Task: estimate the HSE06+SOC result for the GaN/Al₀.₃₇₅Ga₀.₆₂₅N heterojunction on In₀.₃₁₂₅Al₀.₆₈₇₅N(10−10).
Answer: CBM of the second layer relative to the first layer 0.365 eV, theoretical E_g(first layer) 3.043 eV and theoretical E_g(second layer) 3.623 eV

Q: What does HSE06+SOC give for AlAs0.5Sb0.5/In0.875Ga0.125As on InP(001)?
A: The CBM of the second layer relative to the first layer is -1.062 eV, the VBM of the first layer relative to the second layer is -0.134 eV, the theoretical E_g(first layer) is 1.566 eV and the theoretical E_g(second layer) is 0.369 eV.

Q: What does HSE06+SOC give for In0.1875Al0.8125As0.125P0.875/Al0.4375Ga0.5625As on In0.5Ga0.5P(001)?
A: The CBM of the second layer relative to the first layer is 0.459 eV, the VBM of the first layer relative to the second layer is -0.551 eV, the theoretical E_g(first layer) is 1.995 eV and the theoretical E_g(second layer) is 1.903 eV.

Task: estimate the HSE06+SOC result for In0.25Ga0.75As0.1875Sb0.8125/In0.125Al0.875As0.375Sb0.625 on GaSb(110).
Answer: CBM of the second layer relative to the first layer 0.631 eV, VBM of the first layer relative to the second layer 0.493 eV, theoretical E_g(first layer) 0.343 eV and theoretical E_g(second layer) 1.467 eV

Q: What does a dielectric-dependent hybrid+SOC give for PbSnO3/SrHf0.25Ti0.75O3 on SrHf0.25Ti0.75O3(001) (remark: this method failed a lab check: barrier for electrons)?
A: The CBM of the second layer relative to the first layer is -0.093 eV.

Task: estimate the HSE06+SOC result for ZnS0.1875Se0.8125/MgS on GaAs(001).
Answer: CBM of the second layer relative to the first layer 0.563 eV, VBM of the first layer relative to the second layer 1.573 eV, theoretical E_g(first layer) 2.399 eV and theoretical E_g(second layer) 4.534 eV

Task: estimate the a dielectric-dependent hybrid+SOC result for the AgTaO₃/La₀.₅Bi₀.₅Al₀.₂₅Sc₀.₇₅O₃ heterojunction on SrTiO₃(001) (remark: this method failed a lab check: barrier for electrons).
Answer: CBM of the second layer relative to the first layer 0.748 eV

Task: estimate the HSE06+SOC result for In0.9375Ga0.0625As/AlAs0.25Sb0.75 on GaSb(001).
Answer: CBM of the second layer relative to the first layer 1.223 eV, VBM of the first layer relative to the second layer -0.083 eV, theoretical E_g(first layer) 0.241 eV and theoretical E_g(second layer) 1.380 eV

Task: estimate the a dielectric-dependent hybrid+SOC result for the BaTiO₃/BaSn₀.₂₅Ti₀.₇₅O₃ heterojunction on BaTiO₃(001) (remark: this method failed a lab check: barrier for electrons).
Answer: CBM of the second layer relative to the first layer -0.114 eV

Task: estimate the HSE06+SOC result for the In₀.₃₁₂₅Al₀.₆₈₇₅As₀.₃₇₅P₀.₆₂₅/GaAs heterojunction on GaAs(001).
Answer: CBM of the second layer relative to the first layer -0.089 eV, VBM of the first layer relative to the second layer -0.633 eV, theoretical E_g(first layer) 2.026 eV and theoretical E_g(second layer) 1.304 eV

Q: What does HSE06+SOC give for the In₀.₃₁₂₅Ga₀.₆₈₇₅P/GaP₀.₅₆₂₅Sb₀.₄₃₇₅ heterojunction on GaAs(001)?
A: The CBM of the second layer relative to the first layer is 0.093 eV, the VBM of the first layer relative to the second layer is -0.710 eV, the theoretical E_g(first layer) is 1.960 eV and the theoretical E_g(second layer) is 1.343 eV.

Q: What does HSE06+SOC give for the In₀.₂₅Al₀.₇₅As₀.₃₇₅Sb₀.₆₂₅/InAs heterojunction on InAs(001)?
A: The CBM of the second layer relative to the first layer is -1.275 eV, the VBM of the first layer relative to the second layer is 0.139 eV, the theoretical E_g(first layer) is 1.436 eV and the theoretical E_g(second layer) is 0.300 eV.